Relaxed structures from a DFT study of these cases:
- MoO2Cl2 adsorbed on a full inhibitor layer of aniline (bound by aniline → C6H6N* + ½ H2; 3.9 per nm²) on Mo(110), with half a layer of O in threefold hollows (2×1)
- the reaction MoO2Cl2 → MoO2Cl* + Cl* at a full inhibitor layer of aniline (bound by aniline → C6H6N* + ½ H2; 3.9 per nm²) on Mo(110), with half a layer of O in threefold hollows (2×1)
- the reaction MoO2Cl2 → MoOCl2* + O* at a full inhibitor layer of aniline (bound by aniline → C6H6N* + ½ H2; 3.9 per nm²) on Mo(110), with half a layer of O in threefold hollows (2×1)
- the reaction [C6H6N]* + MoO2Cl2 → Cl* + [C6H6N]MoO2Cl at a full inhibitor layer of aniline (bound by aniline → C6H6N* + ½ H2; 3.9 per nm²) on Mo(110), with half a layer of O in threefold hollows (2×1)
- MoO2Cl2 adsorbed on a full inhibitor layer of aniline (bound by aniline → C6H6N* + ½ H2; 3.9 per nm²), less one molecule per cell, on Mo(110), with half a layer of O in threefold hollows (2×1)
- the reaction MoO2Cl2 → MoO2Cl* + Cl* at a full inhibitor layer of aniline (bound by aniline → C6H6N* + ½ H2; 3.9 per nm²), less one molecule per cell, on Mo(110), with half a layer of O in threefold hollows (2×1)
- the reaction [C6H6N]* + MoO2Cl2 → Cl* + [C6H6N]MoO2Cl at a full inhibitor layer of aniline (bound by aniline → C6H6N* + ½ H2; 3.9 per nm²), less one molecule per cell, on Mo(110), with half a layer of O in threefold hollows (2×1)

They can include metastable forms and reference structures, such as a clean host or a free molecule. Learned potentials proposed many of the starting structures, and made any amorphous part.

A slab (C36Cl2H36Mo105N6O15), relaxed in r2SCAN+rVV10 with the first 52 atoms held:
200
Lattice="13.7045 0 0 -5.4097 13.2607 0 0 0 27.5" pbc="T T F"
Mo 2.164 0.51 6
Mo 9.016 0.51 6
Mo -0.361 1.53 6
Mo 6.492 1.53 6
Mo 3.967 2.55 6
Mo 10.819 2.55 6
Mo 1.443 3.57 6
Mo 8.295 3.57 6
Mo -1.082 4.59 6
Mo 5.77 4.59 6
Mo 3.246 5.61 6
Mo 10.098 5.61 6
Mo 0.721 6.63 6
Mo 7.573 6.63 6
Mo -1.803 7.65 6
Mo 5.049 7.65 6
Mo 2.525 8.671 6
Mo 9.377 8.671 6
Mo 0 9.691 6
Mo 6.852 9.691 6
Mo -2.525 10.711 6
Mo 4.328 10.711 6
Mo 1.803 11.731 6
Mo 8.655 11.731 6
Mo -0.721 12.751 6
Mo 6.131 12.751 6
Mo 0 0 8.223
Mo 6.852 0 8.223
Mo 4.328 1.02 8.223
Mo 11.18 1.02 8.223
Mo 1.803 2.04 8.223
Mo 8.655 2.04 8.223
Mo -0.721 3.06 8.223
Mo 6.131 3.06 8.223
Mo 3.606 4.08 8.223
Mo 10.459 4.08 8.223
Mo 1.082 5.1 8.223
Mo 7.934 5.1 8.223
Mo -1.443 6.12 8.223
Mo 5.41 6.12 8.223
Mo 2.885 7.14 8.223
Mo 9.737 7.14 8.223
Mo 0.361 8.161 8.223
Mo 7.213 8.161 8.223
Mo -2.164 9.181 8.223
Mo 4.688 9.181 8.223
Mo 2.164 10.201 8.223
Mo 9.016 10.201 8.223
Mo -0.361 11.221 8.223
Mo 6.492 11.221 8.223
Mo -2.885 12.241 8.223
Mo 3.967 12.241 8.223
Mo 2.199 0.522 10.411
Mo -0.373 1.532 10.438
Mo 10.853 2.559 10.436
Mo -1.053 4.609 10.442
Mo 0.763 6.642 10.422
Mo -1.8 7.657 10.44
Mo 9.409 8.674 10.418
Mo 6.847 9.685 10.437
Mo 4.361 10.71 10.431
Mo 1.832 11.735 10.395
Mo -0.717 12.756 10.442
Mo 9.042 0.506 10.474
Mo 6.504 1.526 10.502
Mo 4.001 2.567 10.477
Mo 1.453 3.57 10.484
Mo 8.292 3.554 10.463
Mo 5.79 4.58 10.455
Mo 3.241 5.613 10.465
Mo 10.098 5.606 10.478
Mo 7.589 6.63 10.451
Mo 5.035 7.656 10.488
Mo 2.551 8.688 10.458
Mo 0.003 9.7 10.469
Mo -2.511 10.73 10.459
Mo 8.663 11.734 10.46
Mo 6.13 12.773 10.464
Mo -1.236 6.115 12.535
Mo 6.821 0.002 12.633
Mo 1.785 2.049 12.629
Mo 10.496 4.117 12.643
Mo 7.397 8.104 12.55
Mo 2.319 10.216 12.593
Mo 9.002 10.2 12.627
Mo -0.191 11.196 12.606
Mo 3.951 12.258 12.646
Mo -5.246 13.222 12.572
Mo 8.872 2.103 12.679
Mo -0.717 3.026 12.714
Mo 3.745 4.06 12.659
Mo 7.984 5.102 12.68
Mo 5.378 6.146 12.667
Mo 0.345 8.197 12.662
Mo -2.204 9.176 12.72
Mo 6.426 11.205 12.719
Mo -2.816 12.271 12.7
Mo 4.295 0.97 12.752
Mo 11.253 1.062 12.753
Mo 6.182 3.053 12.792
Mo 1.151 5.139 12.777
Mo 2.828 7.135 12.756
Mo 9.832 7.195 12.763
Mo 4.784 9.181 12.763
O 3.322 2.424 13.822
O -1.636 4.555 13.794
O 9.606 5.521 13.827
O 7.015 6.549 13.816
O 1.946 8.692 13.825
O -0.531 9.641 13.812
O -3.152 10.632 13.823
O 8.091 11.625 13.779
O 5.921 1.31 13.907
O 0.923 3.434 13.86
O 4.486 7.52 13.883
O 5.496 12.654 13.863
O 8.372 0.395 13.994
N 12.432 1.769 14.419
N 5.018 4.398 14.399
H 5.893 4.929 14.405
N -2.802 7.962 14.441
N 5.962 9.879 14.407
N -1.798 12.985 14.43
N 2.11 5.993 14.49
H -0.381 1.317 14.644
Cl 7.854 3.399 14.609
H 6.898 9.492 14.572
H -1.925 7.533 14.742
H -0.928 12.535 14.725
H 2.98 5.6 14.842
H -0.504 5.696 15.116
H -4.382 12.573 15.136
H 9.966 1.665 15.395
H 8.483 7.306 15.429
H 3.568 9.284 15.538
C 2.964 0.104 15.645
C 1.429 6.491 15.634
C -3.425 8.477 15.621
C 11.973 2.315 15.655
H 2.793 3.391 15.678
C 5.495 10.235 15.708
Mo 2.222 13.209 15.74
C 4.678 4.434 15.782
C 0.054 6.317 15.805
C -3.802 13.117 15.868
C 10.641 2.215 16.034
C 9.006 8.057 16.009
H -1.742 9.716 16.092
H 0.215 3.04 16.202
H 6.478 5.533 16.232
C 4.25 9.829 16.181
H 7.323 11.255 16.163
Cl 0.797 11.46 16.18
C 3.489 3.922 16.312
C -2.725 9.389 16.412
H 4.768 0.902 16.502
C -0.822 2.952 16.505
O 3.632 12.781 16.538
O 7.039 1.283 16.592
C 5.564 5.11 16.639
H 3.239 7.188 16.555
C 6.361 10.939 16.55
C 3.726 0.665 16.672
C 2.163 7.095 16.657
C -0.587 6.794 16.945
C 1.022 0.184 17.087
H -1.651 6.625 17.067
C 10.201 2.764 17.232
C 8.439 8.556 17.178
H 8.26 13.252 17.236
H 9.157 2.665 17.51
H 7.447 8.23 17.472
C 3.897 10.1 17.498
C -3.297 9.881 17.576
C -1.261 3.491 17.703
C 3.197 4.111 17.657
C 1.523 7.541 17.804
H 2.919 9.8 17.849
C 3.145 0.945 17.9
C 0.143 7.421 17.945
C 6 11.199 17.861
H 2.26 3.727 18.042
C 5.27 5.269 17.982
C 9.136 9.467 17.963
C 1.789 0.72 18.112
C 11.102 3.407 18.07
H -2.754 10.606 18.172
H -0.553 4 18.347
C 4.769 10.77 18.345
C 4.078 4.773 18.5
H 6.681 11.741 18.507
H 5.97 5.795 18.621
H 2.111 7.973 18.604
H 3.758 1.374 18.684
H -0.352 7.781 18.838
H 8.685 9.859 18.866
H 10.767 3.834 19.007
H 1.335 0.959 19.067
H 4.48 10.981 19.368
H 3.834 4.914 19.546

A slab (C36Cl2H36Mo105N6O15), relaxed in r2SCAN+rVV10 with the first 52 atoms held:
200
Lattice="13.7045 0 0 -5.4097 13.2607 0 0 0 27.5" pbc="T T F"
Mo 2.164 0.51 6
Mo 9.016 0.51 6
Mo -0.361 1.53 6
Mo 6.492 1.53 6
Mo 3.967 2.55 6
Mo 10.819 2.55 6
Mo 1.443 3.57 6
Mo 8.295 3.57 6
Mo -1.082 4.59 6
Mo 5.77 4.59 6
Mo 3.246 5.61 6
Mo 10.098 5.61 6
Mo 0.721 6.63 6
Mo 7.573 6.63 6
Mo -1.803 7.65 6
Mo 5.049 7.65 6
Mo 2.525 8.671 6
Mo 9.377 8.671 6
Mo 0 9.691 6
Mo 6.852 9.691 6
Mo -2.525 10.711 6
Mo 4.328 10.711 6
Mo 1.803 11.731 6
Mo 8.655 11.731 6
Mo -0.721 12.751 6
Mo 6.131 12.751 6
Mo 0 0 8.223
Mo 6.852 0 8.223
Mo 4.328 1.02 8.223
Mo 11.18 1.02 8.223
Mo 1.803 2.04 8.223
Mo 8.655 2.04 8.223
Mo -0.721 3.06 8.223
Mo 6.131 3.06 8.223
Mo 3.606 4.08 8.223
Mo 10.459 4.08 8.223
Mo 1.082 5.1 8.223
Mo 7.934 5.1 8.223
Mo -1.443 6.12 8.223
Mo 5.41 6.12 8.223
Mo 2.885 7.14 8.223
Mo 9.737 7.14 8.223
Mo 0.361 8.161 8.223
Mo 7.213 8.161 8.223
Mo -2.164 9.181 8.223
Mo 4.688 9.181 8.223
Mo 2.164 10.201 8.223
Mo 9.016 10.201 8.223
Mo -0.361 11.221 8.223
Mo 6.492 11.221 8.223
Mo -2.885 12.241 8.223
Mo 3.967 12.241 8.223
Mo 2.201 0.525 10.413
Mo 9.042 0.535 10.429
Mo -0.36 1.532 10.437
Mo 10.851 2.553 10.44
Mo -1.056 4.604 10.442
Mo 0.762 6.636 10.42
Mo -1.809 7.65 10.435
Mo 9.408 8.672 10.428
Mo 6.845 9.684 10.45
Mo 4.362 10.706 10.431
Mo 1.825 11.751 10.389
Mo -0.715 12.749 10.435
Mo 6.504 1.528 10.503
Mo 3.987 2.573 10.461
Mo 1.468 3.574 10.488
Mo 8.302 3.569 10.457
Mo 5.784 4.594 10.458
Mo 3.264 5.623 10.488
Mo 10.092 5.599 10.481
Mo 7.579 6.636 10.474
Mo 5.044 7.671 10.487
Mo 2.556 8.683 10.468
Mo -0.012 9.688 10.45
Mo -2.512 10.729 10.465
Mo 8.67 11.732 10.466
Mo 6.153 12.767 10.467
Mo -1.262 6.098 12.538
Mo 4.031 12.251 12.541
Mo 1.809 2.053 12.647
Mo 6.214 3.017 12.649
Mo 10.478 4.084 12.648
Mo 7.37 8.118 12.569
Mo 0.329 8.186 12.639
Mo 2.207 10.231 12.564
Mo 9.023 10.203 12.645
Mo -0.182 11.185 12.607
Mo -5.219 13.229 12.567
Mo 4.299 0.982 12.716
Mo 8.898 1.994 12.705
Mo -0.702 3.019 12.708
Mo 3.772 4.055 12.716
Mo 7.972 5.099 12.693
Mo -2.205 9.148 12.73
Mo -2.79 12.266 12.705
Mo 1.453 13.246 12.652
Mo 11.262 1.047 12.76
Mo 1.141 5.141 12.761
Mo 5.361 6.157 12.798
Mo 2.846 7.155 12.766
Mo 9.845 7.171 12.769
Mo 6.539 11.175 12.753
Mo 4.804 9.225 12.854
O 5.938 1.353 13.811
O -1.648 4.527 13.782
O 9.597 5.483 13.835
O 7.061 6.587 13.843
O 1.889 8.671 13.79
O -0.544 9.624 13.811
O -3.121 10.628 13.826
O 8.169 11.666 13.823
O 3.36 2.419 13.859
O 0.927 3.44 13.858
O 3.648 10.688 13.864
O 8.465 0.224 13.956
O 4.457 7.579 13.968
O 5.469 12.634 13.959
N 12.431 1.771 14.432
N 4.914 4.768 14.437
N -2.801 7.945 14.448
N -1.628 12.918 14.391
N 2.01 6.039 14.467
N 5.992 9.99 14.503
Cl 7.762 3.343 14.626
H 5.848 4.381 14.566
H -0.697 12.553 14.623
H -0.406 1.274 14.652
H -1.932 7.5 14.756
H 6.818 9.441 14.755
H 2.819 5.604 14.901
H -4.172 12.593 15.247
H 9.951 2.214 15.328
H -0.498 5.399 15.26
Mo 3.964 12.241 15.439
H 8.616 7.037 15.533
C 3.226 0.053 15.64
C 1.264 6.602 15.551
C 10.265 8.415 15.642
C 12.049 2.392 15.656
C 4.526 5.031 15.803
C -0.048 6.21 15.817
C 5.58 10.576 15.783
H 3.098 3.431 15.899
C -3.532 13.121 15.942
C 10.717 2.603 15.983
H 5.91 6.659 15.993
H 3.642 9.585 15.958
H -1.893 9.845 16.037
Cl 1.664 11.719 15.958
C 9.083 7.832 16.101
H 7.585 11.335 16.068
H 2.912 7.789 16.197
H 0.382 2.686 16.278
H 5.121 0.759 16.363
C 3.573 4.239 16.445
C 1.88 7.528 16.39
C -2.81 9.401 16.405
C -0.661 2.822 16.541
C 5.174 6.052 16.507
C 4.375 10.195 16.468
C 4.072 0.618 16.6
C 6.662 11.084 16.578
O 4.447 13.16 16.734
C -0.75 6.78 16.878
H -1.763 6.449 17.08
C 1.376 0.256 17.178
C 10.369 3.254 17.158
C 8.55 8.222 17.326
H 0.325 0.107 17.396
H 9.322 3.404 17.393
C 1.176 8.095 17.439
C -3.349 9.783 17.625
C -1.011 3.453 17.724
C -0.147 7.736 17.681
H 7.641 7.753 17.685
C 3.566 0.994 17.835
C 3.251 4.493 17.774
C 4.851 6.284 17.837
C 4.337 10.264 17.891
C 6.552 11.197 17.933
C 11.356 3.681 18.036
C 2.214 0.827 18.127
H 1.653 8.836 18.068
C 9.188 9.187 18.094
H -2.852 10.549 18.209
H 2.504 3.876 18.26
H -0.231 3.797 18.393
H 5.342 7.09 18.373
H 3.452 9.901 18.397
C 3.885 5.51 18.473
H -0.699 8.192 18.493
H 7.39 11.582 18.502
H 4.231 1.435 18.568
C 5.384 10.771 18.607
H 11.088 4.184 18.957
H 1.82 1.128 19.09
H 8.775 9.478 19.052
H 3.625 5.706 19.506
H 5.329 10.833 19.687

A slab (C36H36Mo104N6O13), relaxed in r2SCAN+rVV10 with the first 52 atoms held:
195
Lattice="13.7045 0 0 -5.4097 13.2607 0 0 0 27.5" pbc="T T F"
Mo 2.164 0.51 6
Mo 9.016 0.51 6
Mo -0.361 1.53 6
Mo 6.492 1.53 6
Mo 3.967 2.55 6
Mo 10.819 2.55 6
Mo 1.443 3.57 6
Mo 8.295 3.57 6
Mo -1.082 4.59 6
Mo 5.77 4.59 6
Mo 3.246 5.61 6
Mo 10.098 5.61 6
Mo 0.721 6.63 6
Mo 7.573 6.63 6
Mo -1.803 7.65 6
Mo 5.049 7.65 6
Mo 2.525 8.671 6
Mo 9.377 8.671 6
Mo 0 9.691 6
Mo 6.852 9.691 6
Mo -2.525 10.711 6
Mo 4.328 10.711 6
Mo 1.803 11.731 6
Mo 8.655 11.731 6
Mo -0.721 12.751 6
Mo 6.131 12.751 6
Mo 0 0 8.223
Mo 6.852 0 8.223
Mo 4.328 1.02 8.223
Mo 11.18 1.02 8.223
Mo 1.803 2.04 8.223
Mo 8.655 2.04 8.223
Mo -0.721 3.06 8.223
Mo 6.131 3.06 8.223
Mo 3.606 4.08 8.223
Mo 10.459 4.08 8.223
Mo 1.082 5.1 8.223
Mo 7.934 5.1 8.223
Mo -1.443 6.12 8.223
Mo 5.41 6.12 8.223
Mo 2.885 7.14 8.223
Mo 9.737 7.14 8.223
Mo 0.361 8.161 8.223
Mo 7.213 8.161 8.223
Mo -2.164 9.181 8.223
Mo 4.688 9.181 8.223
Mo 2.164 10.201 8.223
Mo 9.016 10.201 8.223
Mo -0.361 11.221 8.223
Mo 6.492 11.221 8.223
Mo -2.885 12.241 8.223
Mo 3.967 12.241 8.223
Mo 2.198 0.521 10.421
Mo -0.363 1.534 10.438
Mo 10.859 2.558 10.431
Mo 8.313 3.565 10.416
Mo 5.78 4.59 10.429
Mo 0.759 6.64 10.429
Mo -1.807 7.653 10.449
Mo 9.409 8.672 10.435
Mo 6.844 9.682 10.445
Mo 4.363 10.72 10.433
Mo 1.823 11.739 10.397
Mo -0.722 12.756 10.442
Mo 9.043 0.515 10.471
Mo 6.496 1.521 10.477
Mo 3.979 2.57 10.472
Mo 1.455 3.572 10.494
Mo -1.054 4.607 10.451
Mo 3.252 5.619 10.475
Mo 10.1 5.604 10.485
Mo 7.587 6.624 10.471
Mo 5.038 7.666 10.474
Mo 2.553 8.688 10.456
Mo -0.003 9.693 10.474
Mo -2.518 10.725 10.468
Mo 8.665 11.731 10.469
Mo 6.138 12.762 10.463
Mo 8.804 2.054 12.613
Mo 6.266 3.044 12.622
Mo 7.951 5.087 12.642
Mo -1.258 6.1 12.552
Mo 7.371 8.12 12.57
Mo 2.31 10.22 12.569
Mo -0.212 11.195 12.593
Mo -5.257 13.219 12.579
Mo 4.298 0.996 12.734
Mo 11.28 1.058 12.718
Mo 1.775 2.055 12.655
Mo -0.742 3.039 12.735
Mo 3.768 4.029 12.679
Mo 10.429 4.096 12.668
Mo 5.366 6.114 12.728
Mo 2.845 7.129 12.75
Mo 0.326 8.189 12.666
Mo -2.221 9.157 12.749
Mo 8.993 10.209 12.65
Mo 6.437 11.177 12.733
Mo -2.8 12.27 12.711
Mo 3.94 12.254 12.663
Mo 1.417 13.254 12.658
Mo 1.144 5.133 12.776
Mo 9.815 7.186 12.786
Mo 4.777 9.183 12.77
O 8.448 0.44 13.791
O 5.984 1.425 13.828
O 3.333 2.43 13.848
O -1.673 4.565 13.807
O 7.048 6.525 13.798
O 1.935 8.69 13.793
O -0.533 9.641 13.823
O -3.149 10.645 13.837
O 8.094 11.643 13.81
O 5.522 12.681 13.825
O 0.901 3.432 13.884
O 9.523 5.468 13.856
O 4.485 7.53 13.912
N 5.074 4.56 14.347
N 12.329 1.809 14.44
H 6.103 4.42 14.365
N -1.703 12.972 14.422
N 2.076 6.022 14.476
N -2.877 7.977 14.495
N 5.794 10.01 14.491
H -0.487 1.407 14.743
H -0.796 12.567 14.668
H -2.015 7.547 14.834
H 6.664 9.602 14.837
H 2.92 5.606 14.863
H 9.769 1.479 15.237
H 3.193 9.878 15.217
H -4.283 12.73 15.189
H -0.476 5.63 15.286
H 8.332 7.466 15.339
C 3.121 0.138 15.643
C 11.705 2.345 15.604
C 1.413 6.622 15.585
C 10.163 8.556 15.615
C 5.163 10.665 15.584
H 2.97 3.529 15.739
C 4.751 4.74 15.732
C 3.787 10.577 15.794
C 1.754 0.005 15.89
C 10.348 2.149 15.859
C 0.069 6.369 15.863
C 8.835 8.24 15.907
H 6.497 5.951 16.053
H 3.192 7.63 16.225
H -1.838 9.728 16.177
H 6.996 11.555 16.249
H -0.178 3.245 16.295
C 3.614 4.178 16.318
H 5.004 0.801 16.434
C 2.141 7.459 16.434
C -2.865 9.477 16.419
C 5.93 11.476 16.43
C -1.232 3.09 16.504
C 5.616 5.518 16.515
C 3.943 0.683 16.634
C 3.179 11.333 16.794
C -0.549 6.988 16.948
H 2.106 11.257 16.933
C 9.756 2.737 16.972
C 8.182 8.865 16.967
C 1.213 0.454 17.091
H 8.699 2.577 17.154
H -1.59 6.77 17.162
H 7.147 8.615 17.181
H 0.148 0.34 17.269
C 5.319 12.218 17.426
C 1.52 8.073 17.509
C -3.519 10.09 17.477
C 11.877 3.658 17.62
C 3.937 12.164 17.604
C 3.324 4.45 17.652
C 8.851 9.798 17.749
C 3.4 1.103 17.838
C 5.331 5.753 17.85
C 0.167 7.854 17.763
C 10.512 3.5 17.851
H 5.917 12.875 18.049
C 2.03 1.005 18.069
H 2.426 4.026 18.087
H 2.096 8.732 18.149
H -2.992 10.826 18.075
H -1.224 4.247 18.301
C 4.175 5.226 18.424
H 6.012 6.354 18.441
H 3.464 12.765 18.371
H 4.048 1.534 18.592
H -0.32 8.342 18.599
H 8.337 10.297 18.562
H 10.046 3.955 18.717
H 1.608 1.345 19.007
H 3.941 5.427 19.462

A slab (C30ClH30Mo104N5O13), relaxed in r2SCAN+rVV10 with the first 52 atoms held:
183
Lattice="13.7045 0 0 -5.4097 13.2607 0 0 0 27.5" pbc="T T F"
Mo 2.164 0.51 6
Mo 9.016 0.51 6
Mo -0.361 1.53 6
Mo 6.492 1.53 6
Mo 3.967 2.55 6
Mo 10.819 2.55 6
Mo 1.443 3.57 6
Mo 8.295 3.57 6
Mo -1.082 4.59 6
Mo 5.77 4.59 6
Mo 3.246 5.61 6
Mo 10.098 5.61 6
Mo 0.721 6.63 6
Mo 7.573 6.63 6
Mo -1.803 7.65 6
Mo 5.049 7.65 6
Mo 2.525 8.671 6
Mo 9.377 8.671 6
Mo 0 9.691 6
Mo 6.852 9.691 6
Mo -2.525 10.711 6
Mo 4.328 10.711 6
Mo 1.803 11.731 6
Mo 8.655 11.731 6
Mo -0.721 12.751 6
Mo 6.131 12.751 6
Mo 0 0 8.223
Mo 6.852 0 8.223
Mo 4.328 1.02 8.223
Mo 11.18 1.02 8.223
Mo 1.803 2.04 8.223
Mo 8.655 2.04 8.223
Mo -0.721 3.06 8.223
Mo 6.131 3.06 8.223
Mo 3.606 4.08 8.223
Mo 10.459 4.08 8.223
Mo 1.082 5.1 8.223
Mo 7.934 5.1 8.223
Mo -1.443 6.12 8.223
Mo 5.41 6.12 8.223
Mo 2.885 7.14 8.223
Mo 9.737 7.14 8.223
Mo 0.361 8.161 8.223
Mo 7.213 8.161 8.223
Mo -2.164 9.181 8.223
Mo 4.688 9.181 8.223
Mo 2.164 10.201 8.223
Mo 9.016 10.201 8.223
Mo -0.361 11.221 8.223
Mo 6.492 11.221 8.223
Mo -2.885 12.241 8.223
Mo 3.967 12.241 8.223
Mo 2.205 0.53 10.425
Mo -0.361 1.538 10.445
Mo 3.999 2.571 10.448
Mo 10.862 2.556 10.428
Mo 5.816 4.592 10.43
Mo 3.239 5.622 10.445
Mo 0.748 6.642 10.426
Mo -1.809 7.651 10.449
Mo 2.542 8.689 10.449
Mo 9.402 8.674 10.448
Mo 6.865 9.682 10.443
Mo 4.356 10.707 10.43
Mo 1.825 11.736 10.401
Mo -0.727 12.764 10.441
Mo 9.049 0.503 10.471
Mo 6.49 1.522 10.495
Mo 1.436 3.575 10.494
Mo 8.3 3.557 10.452
Mo -1.058 4.604 10.452
Mo 10.089 5.611 10.496
Mo 7.603 6.635 10.456
Mo 5.051 7.652 10.496
Mo -0.006 9.697 10.47
Mo -2.517 10.725 10.461
Mo 8.681 11.734 10.466
Mo 6.137 12.754 10.47
Mo 3.805 4.05 12.538
Mo 8.844 2.002 12.582
Mo -1.255 6.095 12.555
Mo 7.404 8.186 12.644
Mo 2.315 10.201 12.583
Mo -0.227 11.199 12.584
Mo -5.234 13.256 12.568
Mo 4.301 1 12.747
Mo 11.261 1.044 12.749
Mo 1.785 2.072 12.669
Mo 10.441 4.1 12.668
Mo 7.904 5.055 12.739
Mo 5.4 6.133 12.657
Mo 0.344 8.183 12.652
Mo -2.198 9.144 12.743
Mo 4.736 9.174 12.693
Mo 9.032 10.235 12.655
Mo 6.473 11.235 12.68
Mo 3.945 12.228 12.663
Mo -2.786 12.294 12.732
Mo 1.402 13.247 12.663
Mo -0.759 3.022 12.755
Mo 6.197 3.079 12.786
Mo 1.122 5.123 12.766
Mo 2.815 7.096 12.757
Mo 9.782 7.178 12.796
O 8.433 0.399 13.788
O 3.398 2.547 13.815
O -1.657 4.578 13.81
O 7.002 6.564 13.815
O 4.471 7.498 13.817
O 1.962 8.674 13.813
O -0.514 9.64 13.815
O -3.118 10.641 13.845
O 8.12 11.692 13.776
O 5.962 1.371 13.88
O 0.9 3.435 13.877
O 9.558 5.471 13.87
O 5.524 12.622 13.861
N 12.28 1.815 14.459
N 7.304 3.824 14.46
N 2.218 5.855 14.463
N -2.814 7.94 14.473
N -1.773 13.064 14.458
Cl 6.211 9.569 14.618
H 8.173 3.353 14.723
H 3.038 5.299 14.702
H -0.56 1.39 14.8
H -1.985 7.428 14.779
H -0.906 12.632 14.778
H 9.874 0.978 15.334
H 0.583 7.912 15.324
H -4.284 12.549 15.295
H 4.754 3.85 15.395
H 8.423 7.535 15.478
C 2.98 0.333 15.612
C 11.563 2.283 15.61
C -3.389 8.541 15.64
C 6.814 4.413 15.662
C 1.497 5.988 15.682
C 1.651 0.02 15.896
C 10.304 1.771 15.928
C 5.464 4.397 16.01
C 0.676 7.075 16
C 9.009 8.265 16.024
H -1.619 9.675 16.058
H 4.722 1.412 16.247
H -0.582 3.635 16.19
H 8.781 5.045 16.231
C 12.149 3.235 16.444
H 2.219 4.079 16.354
C -2.624 9.44 16.391
C 3.69 1.167 16.478
C 7.735 5.027 16.514
C 1.642 4.958 16.622
C 1.027 0.568 17.014
C 9.63 2.223 17.059
C 8.461 8.902 17.136
H -0.004 0.307 17.23
C 5.045 5.023 17.182
C 0.059 7.14 17.245
H 8.652 1.816 17.292
H 3.995 5.017 17.446
H 7.439 8.68 17.419
H -0.558 7.998 17.483
C -3.172 10.065 17.498
C 3.068 1.696 17.6
C 11.474 3.671 17.576
C 7.311 5.632 17.686
C 1.731 1.408 17.867
C 10.212 3.173 17.887
C 1.043 5.046 17.868
C 9.215 9.804 17.871
C 5.961 5.644 18.019
H -2.58 10.78 18.058
H -1.768 4.416 18.211
C 0.251 6.142 18.191
H 3.63 2.345 18.262
H 8.04 6.112 18.329
H 1.183 4.242 18.581
H 1.245 1.818 18.744
H 8.782 10.305 18.729
H 9.686 3.526 18.765
H 5.625 6.127 18.929
H -0.213 6.218 19.167
